When the reaction AlMe3 → AlMe2* + Me* (dissociative adsorption) on bare InP film surface, (110) orientation (surface cell area 1.47 nm²) is calculated with HSE06-D3(BJ)//r2SCAN+rVV10 (remark: r2SCAN+rVV10 missed its lab check on barriers), the transition-state energy relative to the adsorbed state is 0.42 eV, the E_TS relative to separated reactants is -1.16 eV and the barrier for the reverse reaction is 0.36 eV.

We ran r2SCAN+rVV10 on the etch step (*Ge)(*GeH)2Ge(OH) + H2O(g) → (*GeH)2Ge(OH)2 + *GeH (H2O breaking the Ge-Ge back bond) on hydrogen-terminated germanium (110) with one Ge-H bond per top-layer atom (1.36 nm² supercell) (remark: this method missed its lab check on barriers; a higher saddle may lie on the way; the saddle covers only part of the step) and found that its intrinsic activation barrier (referenced to the adsorbed reactants) is 1.44 eV, its TS energy relative to isolated reactants is 1.07 eV and its reverse activation barrier is 0.77 eV.

We ran HSE06-D3(BJ)//r2SCAN+rVV10 on the etch step (*Si)2(*SiH)Si• + CH3Cl(g) → (*Si)2(*SiH)SiCl + CH3(g) (the dangling bond taking Cl from CH3Cl) on H-Si(100) surface (2×1, 1 H on each dimer atom) (1.18 nm² supercell) (remark: this method missed its lab check on barriers; semilocal DFT tends to lower or remove radicals' barriers) and found that its intrinsic activation barrier (referenced to the adsorbed reactants) is 0.47 eV, its TS energy relative to isolated reactants is 0.19 eV, its reverse barrier height measured from the adsorbed product state is 0.73 eV and its effective activation energy E_a,eff (largest rise from any state to any subsequent state, desorption included) is 0.47 eV.

When the etch step (*O)Si(OH)3 + H2O(g) + NH3(g) → *OH + NH3(g) + Si(OH)4(g) (H2O breaking the last Si-O back bond, with NH3 as the proton's relay; once the site has reacted with 2 H2O) on a-SiO2 with 4.1 surface OH sites per nm² (at the Si atom initially coordinated to four O atoms at 1.60, 1.61, 1.63 and 1.64 Å, breaking the 1.63 Å bond, 1.45 nm² supercell) is calculated with RPBE//r2SCAN+rVV10 (remark: r2SCAN+rVV10 missed its lab check on barriers; a higher saddle may lie on the way; one patch of a glass that a learned potential made; one site of one small amorphous model; the reference surface relaxed to a lower form; the surface is metastable, as it has a lower form), the intrinsic activation barrier (referenced to the adsorbed reactants) is 1.28 eV, the TS energy relative to isolated reactants is 0.52 eV, the reverse barrier from an intermediate is 1.20 eV and the effective activation energy E_a,eff (largest rise from any state to any subsequent state, desorption included) is 1.28 eV.

When the ligand transfer O* + PCl3 → O-PCl2* + Cl*, which hands Cl to a top Zr atom (originally bonded to 6 O) on clean (-111) facet of m-ZrO2 (surface unit cell of 1.33 nm²) is calculated with RPBE//r2SCAN+rVV10 (remark: not checked against measurements; a higher saddle may lie on the way; a lower path may exist; other bonds change too; the saddle may be that of another motion), the activation energy barrier, intermediate as reference is 1.25 eV, the transition state energy with respect to the separated reactants is 1.32 eV, the reverse barrier from an intermediate is 2.42 eV and the highest overall barrier between any state and a later state on the energy profile is 1.32 eV.

When the etch step *TaOCl2 + *Cl → TaOCl3(g) (the Ta is an adatom, and takes Cl from the terrace) on Ta(110) whose terrace holds 0.8 Cl atoms per nm² (surface unit cell of 1.23 nm²) is calculated with r2SCAN+rVV10 (remark: not checked against measurements; a higher saddle may lie on the way), the activation energy barrier is 0.69 eV, the E_a,rev (from the adsorbed products) is 0.08 eV and the E_a,overall (largest rise from any state to a later one, incl. desorption) is 5.44 eV.

When the ligand transfer F* + In(CH3)3 → CH3* + InF(CH3)2, which hands CH3 to a top Li atom (originally bonded to 5 F) on LiF(100) (surface unit cell of 1.18 nm²) is calculated with RPBE//r2SCAN+rVV10 (remark: r2SCAN+rVV10 missed its lab check on barriers; no saddle was found; the ligand ends on another atom), the ΔE‡ relative to the adsorbed state is 2.04 eV.

We ran HSE06-D3(BJ)//r2SCAN+rVV10 on the reaction H2O → OH* + H* (dissociative adsorption) on bare rutile TiO2(110) (surface cell area 1.15 nm²) (remark: r2SCAN+rVV10 missed its lab check on barriers; sensitive to the slab's thickness) and found that its transition-state energy relative to the adsorbed state is 0.22 eV, its E_TS relative to separated reactants is -0.84 eV and its barrier for the reverse reaction is 0.38 eV.

We ran r2SCAN+rVV10 on the etch step (*Ge)SiH3 + *Ge-H → *Ge + *Ge + SiH4(g) (SiH4 leaving, with a neighbour's H; once the site has reacted with 2 H2) on Si0.5Ge0.5(100)-(2×1):H (one H per dimer atom) (reacting Si initially has nearest neighbors H at 1.48, 1.48 and 1.49 Å and Ge at 2.39 Å and loses its bond to the one at 2.39 Å, 1.22 nm² cell) (remark: this method missed its lab check on barriers; one random arrangement of the alloy) and found that its ΔE‡ is 1.53 eV.

We ran RPBE//r2SCAN+rVV10 on the etch step *RuO3 + *Cl → RuO3Cl(g) (the Ru is an adatom, and takes Cl from the terrace) on Ru(10-10) whose terrace holds 6.5 Cl atoms per nm² (surface unit cell of 0.92 nm²) (remark: not checked against measurements; a higher saddle may lie on the way; its electronic state is in doubt; r2SCAN+rVV10's magnetism here may be an artefact) and found that its activation energy barrier is 0.53 eV and its E_a,rev (from the adsorbed products) is 0.84 eV.

We ran HSE06-D3(BJ)//r2SCAN+rVV10 on the etch step (*N)2(*NH)Si(SH) + HF(g) → (*N)2(*NH)SiF + H2S(g) (HF replacing SH) on (0001) surface of β-Si3N4 terminated by NH2 (6.0 nm⁻²) and NH (6.0 nm⁻²) (1.50 nm² supercell) (remark: r2SCAN+rVV10 missed its lab check on barriers) and found that its intrinsic activation barrier (referenced to the adsorbed reactants) is 2.20 eV.

When the reaction Al(CH3)3(g) + H* → Al(CH3)2* + CH4(g) (exchange with a surface group; the molecule's C atom bonds to the surface group's H atom, and the rest of the molecule stays on the surface) at a surface N atom on H-covered InN(000-1) (H on three top atoms in four, 1.30 nm² cell) is calculated with rev-vdW-DF2//r2SCAN+rVV10 (remark: not checked against measurements), the transition-state energy relative to the adsorbed state is 1.39 eV, the E_TS relative to separated reactants is -0.72 eV and the activation energy of the reverse reaction starting from the adsorbed products is 0.57 eV.

When the reaction Ga(C2H5)3(g) + H* → Ga(C2H5)2* + C2H6(g) (exchange with a surface group; the molecule's C atom bonds to the surface group's H atom, and the rest of the molecule stays on the surface) at a surface N adatom on AlN(0001)-2×2, N adatom structure, H-covered (surface cell area 1.00 nm²) is calculated with HSE06-D3(BJ)//r2SCAN+rVV10 (remark: not checked against measurements; a higher saddle may lie on the way; a lower path may exist; the saddle covers only a later part of the step), the barrier height with respect to the start of the path is 1.47 eV and the E_TS relative to separated reactants is -1.14 eV.

When the reaction H2S(g) → SH* + H* (dissociative adsorption; SH goes to the In atom and H to the As atom) at a threefold atom at the trench's edge and the dimer atom that it bears (bare In and bare As) on clean InAs(001)-β2(2×4) (surface cell area 2.96 nm²) is calculated with HSE06-D3(BJ)//r2SCAN+rVV10 (remark: r2SCAN+rVV10 missed its lab check on barriers), the transition-state energy relative to the adsorbed state is 0.75 eV, the E_TS relative to separated reactants is 0.00 eV and the barrier for the reverse reaction is 1.02 eV.

When the reaction O-In(NMe2)2* + H2O → O-In(NMe2)(OH)* + HNMe2 (co-reactant's ligand exchange; following O-H* + In(NMe2)3 → O-In(NMe2)2* + HNMe2; the grafted In is bonded to two O of the surface) on hydroxylated (111) surface of bixbyite-type In2O3, bearing 3.4 bridging OH groups per square nanometre (surface cell area 1.78 nm²) is calculated with r2SCAN+rVV10 (remark: this method missed its lab check on barriers; a higher saddle may lie on the way; the barrier may be largely the molecule's release from another site), the transition-state energy relative to the adsorbed state is 0.77 eV, the E_TS relative to separated reactants is -0.56 eV, the activation energy of the reverse reaction starting from the adsorbed products is 0.42 eV and the E_a,overall incl. desorption (largest energy increase from any state to a later one) is 1.23 eV.

We ran rev-vdW-DF2 on r2SCAN+rVV10 geometries on the reaction Si-O + HCl → Si-Cl + H-O of one molecule with one Si-O bond in borophosphosilicate glass (Si28B6P4O75, B:P:Si = 3:2:14) (bond with min. E_TS among those tested) (remark: barely checked against measurements; the glass is a bond-switching model; probably about 0.2 eV too low, to judge by coupled cluster on molecules; a higher saddle may lie on the way) and found that its energy barrier relative to the most stable pre-reaction complex at the bond is 1.21 eV.

We ran rev-vdW-DF2//r2SCAN+rVV10 on the ligand transfer F* + HI → I* + HF, which hands I to a top Al atom (originally bonded to 6 F) on alpha-AlF3 (01-12), 6-fold coordinated site (surface unit cell of 1.92 nm²) (remark: r2SCAN+rVV10 missed its lab check on barriers; a higher saddle may lie on the way; the barrier may be largely the molecule's release from another site) and found that its ΔE‡ relative to the adsorbed state is 1.00 eV, its transition state energy with respect to the separated reactants is 0.30 eV, its E_a,rev (from the adsorbed products) is 1.18 eV and its E_a,overall (largest rise from any state to a later one, incl. desorption) is 1.39 eV.

When the reaction Si-O + HBr → Si-Br + H-O of one molecule with one Si-O bond in amorphous fluorinated silicon oxide (SiOF) with 7 at.% fluorine (simulation cell Si36F8O68) (bond with min. E_TS among those tested) is calculated with r2SCAN on r2SCAN+rVV10 geometries (remark: barely checked against measurements; the glass is a bond-switching model; probably about 0.2 eV too low, to judge by coupled cluster on molecules), the energy barrier relative to the most stable pre-reaction complex at the bond is 1.34 eV.

When the ligand transfer F* + BF2Cl → Cl* + BF3, which hands Cl to a top La atom (originally bonded to 9 F) on LaF3(0001) (surface unit cell of 1.33 nm²) is calculated with HSE06-D3(BJ)//r2SCAN+rVV10 (remark: r2SCAN+rVV10 missed its lab check on barriers; a higher saddle may lie on the way; a lower path may exist), the ΔE‡ relative to the adsorbed state is 0.28 eV, the transition state energy with respect to the separated reactants is -1.07 eV and the E_a,rev (from the adsorbed products) is 0.21 eV.

When the reaction Ta-N + NH3 → Ta-NH2 + H-N of one molecule with one Ta-N bond in glassy Ta3N5 (for one 1.97 Å Ta–N bond chosen for its low-energy transition state, attacked Ta coordinated by 5 N, leaving N by 3 Ta, Ta–N–Ta angles 100° and 135° to that bond) is calculated with PBE0-D3(BJ) on r2SCAN+rVV10 geometries (remark: barely checked against measurements; a learned potential made the glass; other bonds change too; probably about 0.2 eV too low, to judge by coupled cluster on molecules; the search is unsure in glasses with a metal; includes the molecule's move from another atom, where it may react more easily; the attacked bond doesn't fully break), the energy barrier relative to the most stable pre-reaction complex at the bond is 0.57 eV.

When the reaction Ta-O + CH3OH → Ta-OCH3 + H-O of one molecule with one Ta-O bond in glassy Ta2O5 (a single typical 2.11 Å bond between the attacked Ta (bound to 6 O) and the leaving O (bound to 3 Ta, angles to the bond 104° and 127°)) is calculated with rev-vdW-DF2 on r2SCAN+rVV10 geometries (remark: barely checked against measurements; a learned potential made the glass; other bonds change too; probably about 0.2 eV too low, to judge by coupled cluster on molecules; the search is unsure in glasses with a metal; the attacked bond doesn't fully break), the energy barrier relative to the most stable pre-reaction complex at the bond is 0.69 eV.

When the etch step *NH2 + *NH → *N + NH3(g) (NH3 forming from NH2 and a neighbouring NH; once the site has reacted with 3 HCl) on bare cubic TaN(100), distorted (surface unit cell of 1.54 nm²) is calculated with r2SCAN+rVV10 (remark: not checked against measurements; a higher saddle may lie on the way; its electronic state is in doubt; other bonds change too; the ideal slab's distortion is peculiar to this cell; the initial surface may have a lower form; the reference surface relaxed to a lower form; the saddle covers only a later part of the step), the activation energy barrier is 1.03 eV.

When the reaction GaCl3(g) → GaCl2* + Cl* (dissociative adsorption; GaCl2 goes to the P atom and Cl to the Ga atom) at two bonded surface atoms (bare Ga and bare P) on bare GaP(110) (1.25 nm² surface cell) is calculated with HSE06-D3(BJ)//r2SCAN+rVV10 (remark: r2SCAN+rVV10 missed its lab check on barriers), the transition-state energy above the adsorbed reactants is 0.78 eV, the TS energy relative to isolated reactants is -1.89 eV, the activation energy of the backward reaction is 0.21 eV and the overall barrier height, max(E_j − E_i) over all states i and later states j is 0.78 eV.

When the reaction O-H* + LaCp3 → O-La(C5H5)2* + CpH (first ligand exchange) on hydroxylated α-Al2O3(0001) surface with 15.3 nm⁻² of bridging OH (1.37 nm² surface cell) is calculated with HSE06-D3(BJ)//r2SCAN+rVV10 (remark: r2SCAN+rVV10 missed its lab check on barriers), the transition-state energy above the adsorbed reactants is 1.55 eV, the TS energy relative to isolated reactants is -0.20 eV, the E_a,rev (from adsorbed products) is 1.17 eV and the overall ΔE‡ including the desorption step (greatest rise from any state to any that follows it) is 1.55 eV.